{"formula": "HgPb3S2Se2", "sg": "Pmm2, no. 25", "xc": "r2SCAN meta-GGA", "formation energy [eV atom⁻¹]": -0.51}
{"formula": "CaIrRuSi2", "sg": "I-4m2, no. 119", "xc": "DFT (PBEsol)", "computed electronic band gap [eV]": 0.00}
{"formula": "Ge9Si5", "sg": "R3m, no. 160", "xc": "r2SCAN meta-GGA", "harmonic average of the effective mass of holes over crystal directions [mₑ]": 0.139}
{"formula": "Co2Si (dicobalt silicide)", "sg": "Fm-3m, no. 225", "xc": "r2SCAN meta-GGA", "frequency of the lowest Γ-point optical mode (negative values denote imaginary frequencies) [cm^-1]": 238.7}
{"formula": "NiPtAl2", "sg": "Fm-3m, no. 225", "xc": "HSE06 hybrid DFT", "bulk modulus B [GPa]": 187}
{"formula": "Ge4Si3C", "sg": "P3m1, no. 156", "xc": "MS2", "atomic volume [A^3/atom]": 19.1}
{"formula": "Mg3ZnO4", "sg": "P-43m", "xc": "DFT (PBEsol)", "formation energy [eV atom⁻¹]": -2.35}
{"formula": "PtV2Si2", "sg": "P4/mbm, no. 127", "xc": "r2SCAN meta-GGA", "room-temperature resistivity [uOhm cm]": 80.3}
{"formula": "InTe (indium monotelluride)", "sg": "C2/m, no. 12", "xc": "r2SCAN+D3(BJ)", "Te-site bond length averaged over the 3 nearest neighbours [angstrom]": 2.855}
{"formula": "Sc2PbTiO6", "sg": "R3, no. 146", "xc": "MACE-MPA-0 (machine-learned potential)", "formation energy [eV atom⁻¹]": -3.00}
{"formula": "ScNbO4 (scandium niobate)", "sg": "Pnc2, no. 30", "xc": "r2SCAN+D3(BJ)-ATM", "remark": "doubtful", "harmonic average of the effective mass of holes over crystal directions [mₑ]": 3.208}
{"formula": "BaSe2Te", "sg": "Cc", "xc": "HSE06 hybrid DFT", "remark": "doubtful: it relaxed to a cell whose proportions differ from the given one's by over 8%", "frequency of the lowest Γ-point optical mode (negative values denote imaginary frequencies) [cm^-1]": 25.68}